Simulation summary

Compound  Symmetry  Functional  Cell volume per atom [Å³ per atom]
monoclinic C6H3Cl3  C2/c, no. 15  r²SCAN+D3(BJ)  14.5